DFT results

| Crystal | Space group | Case | Method | Remark | Result |
|---|---|---|---|---|---|
| gaseous Ru(PhEt)(dmbd) | - | name: (2,3-dimethylbutadiene)(ethylbenzene)ruthenium | r2SCAN-D4//ωB97X-D3(BJ) | not checked against measurements; the ion is at best metastable | adiabatic electron affinity EA_ad -0.44 eV; vertical detachment energy of the anion 0.31 eV |
| bare Ru(0001) surface | - | reaction Hf(NMe2)4 → Hf(NMe2)3* + NMe2* (Hf(NMe2)4 = tetrakis(dimethylamido)hafnium) at a full inhibitor layer of iodoethane (bound by EtI → C2H4* + I* + ½ H2; 2.5 per nm²), less one molecule per cell,, in-plane cell area 1.57 nm², pressure of the gas 10 Pa | transition-state theory on optB88-vdW//r2SCAN+rVV10 | not checked against measurements; the inhibitors move aside, over an unknown barrier; with estimated vibrations | base-10 logarithm of the unimolecular rate constant from the adsorbed state in s⁻¹ at 250 °C 8.8 |
| an isolated pair of neutral Mg and In atoms | - | lowest electronic state found, classical scattering by the repulsive part of the potential, by centre-of-mass energy | scalar-relativistic r2SCAN | not checked against measurements | momentum transfer cross-section σ$_{mt}$ at a collision energy of 100 eV 3.71 Å²; momentum transfer cross-section σ$_{mt}$ at a collision energy of 300 eV 2.25 Å²; momentum transfer cross-section σ$_{mt}$ at a collision energy of 1000 eV 1.10 Å²; momentum transfer cross-section σ$_{mt}$ at a collision energy of 3000 eV 0.524 Å² |
| elementary step Al(CH$_2$CHCH$_2$)(CH$_3$)* → Al(CH$_2$CHCH$_2$)* + CH$_3$* on RhAl(110) with mixed Al/Rh termination | - | - | harmonic transition-state theory on rev-vdW-DF2 | this method missed its lab check on barriers | log10 of the forward rate coefficient in s⁻¹ at 200 °C 3.6; log10 of the forward rate coefficient in s⁻¹ at 300 °C 5.4; log10 of the forward rate coefficient in s⁻¹ at 400 °C 6.7; common logarithm of the rate constant of the back reaction in s⁻¹ per site, at 300 °C and unit coverages 8.6 |
| wurtzite Al$_{0.67}$Sc$_{0.33}$N(0001) thin-film capacitor with its top and bottom Pt(111) electrodes shorted together | - | 8 cation planes thick, ordered alloy with zigzag chains of the rarer cation, fcc Pt strained to fit the film, abrupt single-domain model, with Si in place of all the outermost cations at its top interface, polarized away from the top interface | RPBE on r2SCAN+rVV10 geometries | not checked against measurements | out-of-plane electric field E$_{film}$ (negative if opposed to the polarization P) 1.9 MV/cm |
| pristine Cu(111) | - | C atom (bonded to 3 H, and to 3 Cu of the surface) of intact adsorbed CH3, coverage 1.14 × 10¹⁴ cm⁻² | r2SCAN on r2SCAN+rVV10 geometries | - | atoms-in-molecules (AIM) charge on C in the ground state -0.39 e; Q$_{Bader}$ of C (final state, incl. core-hole charge) -1.20 e; number of electrons gained by the adsorbate on core-hole formation from Bader analysis, which overestimates the charge transfer 0.60 |
| 2H-MoS$_2$ | P6$_3$/mmc | defect pair of substitutional N on the S site and a H interstitial, 2H polytype, at the measured lattice, charge 0, C3v symmetry, local vibrational mode: the 3rd highest of 5 | RPBE | - | vibrational frequency in the harmonic approximation 593 1/cm |
| gas-phase dissociative electron attachment e⁻ + AlMe2(CH2Ph) → AlMe(CH2Ph)⁻ + CH3 | - | - | B2GP-PLYP-D3(BJ)//ωB97X-D3(BJ) | not checked against measurements | 0 K thermochemical threshold energy 2.32 eV |
| amorphous 3:1:1 indium-gallium-zinc oxide | - | H atom (neighbours Ga at 1.58 Å (which has 3 O), In at 2.23 Å (4 O); nearest O at 2.29 and 2.47 Å) at an O vacancy holding one H (charge 0; as H on metal; the missing O was bonded to 2 In, 1 Ga and 1 Zn; nearest metals In at 2.0 Å, In at 2.1 Å, In at 2.5 Å, Zn at 2.6 Å and Ga at 3.2 Å) | r²SCAN | not checked against measurements; a learned potential made the glass; this form is never the stable one in HSE06 | isotropic ¹H HFCC 51.4 MHz; smallest-magnitude principal value of the ¹H hyperfine tensor 49.6 MHz; intermediate-magnitude principal value of the ¹H hyperfine tensor 51.3 MHz; strongest principal hyperfine coupling to the hydrogen-1 nucleus 53.3 MHz |
| β-N$_4$Si$_3$ | P6$_3$/m | substitutional Sb on the Si site, spin-polarized, total moment 0 μB at charge state +1 and 1 μB at charge state 0 | DD-r2SCAN | one charge is never the lowest (negative U); other motions may carry the capture; such barriers missed their lab check, and real ones can be far lower | Marcus activation energy for electron capture by the defect in charge state +1 0.50 eV |
| atomic hydrogen adsorbed on Si-terminated NiSi$_2$(111) | - | - | rev-vdW-DF2 | - | net Bader charge of the adsorbate -0.61 e; adsorption-induced work function shift Δφ for a surface area of 1.15 nm² per adsorbate 0.01 eV; largest harmonic frequency of the adsorbed species 2024 1/cm |
| free-standing (101) slab of polar orthorhombic (Pca21) Hf$_{0.5}$Zr$_{0.5}$O$_2$ with 8 cation layers | - | polar along c, Hf and Zr ordered in alternate layers, after adsorption of 3 H$_2$O on each face of the 37 Å² cell | r2SCAN+rVV10 | not checked against measurements; it may have no barrier to the lower form; only metastable | (d_7,8 − d$_{bulk}$)/d$_{bulk}$ for cation planes numbered from the +P face 2.3 % |
| w-Al$_{0.75}$Sc$_{0.25}$N:Y with Y at 8.33% of cation sites | - | (0001) film, +2% biaxial strain, one Al$_{32}$Sc$_{12}$Y$_4$N$_{48}$ SQS | GGA-PBEsol | the same calculation in r2SCAN+rVV10 missed its lab check | ε$_∞$ perpendicular to c 5.53; optical dielectric constant along the c-axis 5.84 |
| clean TiN(100) | - | reaction RuCp2 → C10H9Ru* + H* (by C-H scission, with the H going to the surface's N; RuCp2 = bis(cyclopentadienyl)ruthenium) at a full inhibitor layer of acetic acid (bound by AcOH → C2H3O2* + ½ H2; 5.6 per nm²), 1.78 nm² periodic slab model | optB88-vdW//r2SCAN+rVV10 | not checked against measurements; a product has no bond to the surface, and might desorb | energy of the adsorbed products relative to the separated reactants 2.33 eV |
| the reaction SiBr3CH3* → SiBr3* + CH3* on Si-terminated C49-TiSi2(021) (axes a < c < b) | - | - | RPBE//rev-vdW-DF2 | - | apparent activation barrier, referenced to the gas-phase reactant 2.03 eV |
| Ta | Im$\bar{3}$m | Nb substitutional | GGA-PBEsol | this method missed its lab check | V$_{rel}$ -0.1 Å³; rate of change of formation energy with (110) in-plane biaxial tensile strain 2 meV/%; formation energy change per unit tensile strain under [100] uniaxial stress 0 meV/% |
| CH2NH adsorbed on Ni/Si-terminated NiSi(111) | - | - | rev-vdW-DF2 | this method missed its lab check | E$_{ad}$ (negative = bound) -2.44 eV; energy of formation from CH$_4$(g), NH$_3$(g) and H$_2$(g) -0.04 eV |
| TS of the ligand exchange GeCl$_4$(g) + Si$_2$H$_6$(g) → GeHCl$_3$(g) + SiH$_3$SiH$_2$Cl(g) | - | along the singlet reaction coordinate | ωB97X-D3(BJ) | - | Ge···Cl separation in the bond undergoing cleavage 2.44 Å; Ge-Cl Mayer bond order (breaking bond) 0.55; Si···H separation in the bond undergoing cleavage 1.68 Å; Si-H Mayer bond order (breaking bond) 0.42; r(Ge–H) for the bond being formed 1.64 Å; MBO(Ge···H) for the bond being formed 0.49 |
| ion-pair production in the gas phase (e + SnH$_2$F → SnHF⁺ + H⁻ + e) | - | - | ωB97M-V//ωB97X-D3(BJ) | not checked against measurements | 0 K thermochemical threshold energy 10.14 eV |
| Al(CH$_3$)$_2$Cl(ads) → Al(CH$_3$)Cl(ads) + CH$_3$(ads) on NiAl(110) (Al/Ni termination, Al precoverage 12.8 nm⁻²) | - | periodic surface cell of 0.94 square nanometres | rev-vdW-DF2 | - | Al-C bond length in the transition state (breaking bond) 2.71 Å; TS imaginary mode frequency with a frozen slab (absolute value) 93 1/cm; net Bader charge on the adsorbate in the activated complex -1.11 e; zero-point energy correction to the forward activation energy -0.01 eV |
| GaN in the flat-layer P6_3/mmc-type hexagonal structure (planarity imposed), 16.7% of cation sites occupied by La | - | in-plane cell vectors of the wurtzite phase's (0001) plane scaled by -2% biaxial strain, one special quasi-random Ga$_{40}$La$_8$N$_{48}$ cell | DFT-LDA | not checked against measurements | a 3.219 Å; unit-cell parameter c 5.805 Å |
| AlC$_2$Ta$_3$ MAX phase | - | crystal structure from r2SCAN | LAK | - | ballistic conductance per unit area across the (0001) plane 0.0720 ×10¹⁵ S/m²; ballistic conductance per unit area across the (10$\bar{1}$0) plane 0.0892 ×10¹⁵ S/m²; ballistic conductance per unit area across the (11$\bar{2}$0) plane 0.0903 ×10¹⁵ S/m²; ballistic conductance per unit area across the (10$\bar{1}$1) plane 0.0890 ×10¹⁵ S/m² |
| reaction Ir(CH3CH(CH2)CH3)F5* → Ir(CH3C(CH2)CH3)F5* + H* on Al/Ir-terminated IrAl(110) | - | - | rev-vdW-DF2 | this method puts whole depositions too far uphill; a bond is so stretched that an adsorbate may be little more than its pieces | ΔE$_r$ (each adsorbed species calculated separately) -0.14 eV |
| GaInO$_4$Zn | R3m | substitutional Co on the Zn site | r²SCAN | - | unpaired electron count at charge +2 5; unpaired electron count at charge +1 4; unpaired electron count at charge 0 3; Co site-projected magnetic moment inside the PAW augmentation sphere, defect charge +2 3.16 μ_B; Co site-projected magnetic moment inside the PAW augmentation sphere, defect charge +1 3.01 μ_B; Co site-projected magnetic moment inside the PAW augmentation sphere, defect charge 0 2.64 μ_B |
| W on Ga's site with added H near the interface of amorphous Al2O3 on amorphous InGaZnO4 | - | 2.4 Å into the amorphous InGaZnO4 from interface 1 | HISS | one site in one model; shallow levels aren't counted | charge state stable throughout the band gap of amorphous InGaZnO$_4$ 4 e |
| densified amorphous SiO2 | - | one Kr atom, at one cell's bottleneck, in a ring of 9 Si and 9 O atoms, centred 2.16 Å from the nearest atom of the undisturbed glass, closest contact Kr to O 2.62 Å | rev-vdW-DF2 on r2SCAN+rVV10 geometries | not checked against measurements; the glass is a bond-switching model | gas permeation barrier, taken as the maximum insertion energy along the easiest path through the glass with respect to the free gas 3.12 eV; bottleneck energy of the easiest diffusion path through the glass, relative to the most stable site 2.77 eV |
| Pca2₁ Hf$_{0.5}$Zr$_{0.5}$O$_2$ with 6.25% Al on cation sites, compensated by vacancies on 1.56% of O sites | - | (111) film, -1% biaxial strain, Hf$_{15}$Zr$_{15}$Al$_2$O$_{63}$ SQS cell, single domain, axis 1 = long axis, axis 3 ∥ P (fluorite reference) | GGA-PBEsol | not checked against measurements | piezoelectric stress coefficient e$_{33}$ -1.77 C/m²; piezoelectric stress coefficient e$_{31}$ -1.42 C/m²; piezoelectric stress coefficient e$_{32}$ -1.81 C/m²; piezoelectric stress coefficient e$_{15}$ -0.21 C/m²; piezoelectric stress coefficient e$_{24}$ 0.87 C/m² |
| the reaction H2O* + Br* → HBr* + OH* on Mo(110) | - | - | r2SCAN+rVV10//rev-vdW-DF2 | not checked against measurements | ΔE$_r$ (each adsorbed species calculated separately) 1.20 eV |
| isolated system of one neutral iron atom and one neutral hafnium atom | - | energies in the center-of-mass system, collision at zero impact parameter, lowest state found | scalar-relativistic CCSD(T) | not checked against measurements; lacks spin-orbit coupling, which matters here | minimum approach distance at an energy of 10 eV 1.400 Å |
| isolated system of one neutral krypton atom and one neutral bismuth atom | - | lowest state found, E(AB) − E(A) − E(B) | scalar-relativistic Hartree-Fock | not checked against measurements; lacks spin-orbit coupling, which matters here | interatomic potential at 1.8 Å 16.96 eV; interatomic potential at 2 Å 9.353 eV; interatomic potential at 2.2 Å 5.571 eV; interatomic potential at 2.4 Å 3.699 eV; interatomic potential at 2.6 Å 2.432 eV; interatomic potential at 2.8 Å 1.466 eV |
| fluorine at the Σ5 [001](210) symmetrical tilt grain boundary in fcc iridium | - | substitutional at Ir site, 1.21 solute atoms/nm² | LAK + Landauer transport | the same calculation in r2SCAN missed its lab check on pure metals' clean boundaries; may not be converged | change in specific resistance relative to the clean grain boundary 0.159 fΩ m²; RA 0.647 fΩ m²; mean electron reflectivity 56.6 %; areal Landauer conductance 0.8758 ×10¹⁵ S/m² |
| fcc Tl | - | - | PBEsol + Boltzmann transport with electron-phonon scattering | the lattice has imaginary phonons at 295 K in one or more functionals; the phonons aren't converged | resistivity due to electron-phonon scattering at 295 K 21.0 μΩ cm; EMFP at 295 K (ρλ product / phonon-limited resistivity) 3.76 nm |